Calculated properties

amorphous multicomponent oxide with In, Ga and Zn cations in a mole ratio of 5:1:3, Zn atom (with a share of the trapped electrons; neighbours O at 1.95, 1.98 and 2.11 Å; nearest metal Ga at 2.38 Å; 1.71 Å from the defect) at an O vacancy (charge 0; the missing O was bonded to 2 In, 1 Ga and 1 Zn; nearest metals Ga at 1.7 Å, Zn at 1.7 Å, In at 2.5 Å, In at 3.0 Å and Ga at 3.5 Å) / HSE06 on r2SCAN geometries (remark: such values missed their lab check; a learned potential made the glass) / ⁶⁷Zn quadrupole coupling C_Q (eQV_zz/h) 20.9 MHz / quadrupolar asymmetry 0.46
dehydrated amorphous SiO2 with strained, exposed Si sites and 1.4 free OH/nm², C atom (in C4F6; bonded to F and 2 C, and to Si of the surface) of reacted hexafluorobutadiene (inserted into a surface Si-O bond), surface concentration Γ = 0.69 nm⁻² / HSE06 ΔSCF on r2SCAN+rVV10 geometries (remark: not checked against measurements; one small patch, and a learned potential made the glass; the surface is metastable, as it has a lower form; other products may be lower) / core-level C 1s binding-energy shift (relative to C bonded to 2 C and F in gaseous C4F6) -0.80 eV
the reaction SiH3Cl* → SiH2Cl* + H* on Si-terminated CoSi2(111) precovered with 5.4 SiCl per nm², 1.12 nm² cell / harmonic transition-state theory on rev-vdW-DF2 (remark: this method missed its lab check on clean surfaces' barriers; any barrier to entering the layer is left out; DFT didn't follow the whole path) / log10 of the reactive sticking probability at 300 °C, assuming no blocking by the layer -5.7
an O vacancy in amorphous In-Ga-Zn oxide (In:Ga:Zn = 2:1:3), 162-atom sample no. 6, Fermi level at the conduction band minimum, against ½O2 / HSE06 (remark: a learned potential made the glass; not checked against measurements) / ΔEf of the most stable configuration among the sites, q = +2 1.65 eV / ΔEf of the most stable configuration among the sites, q = 0 2.52 eV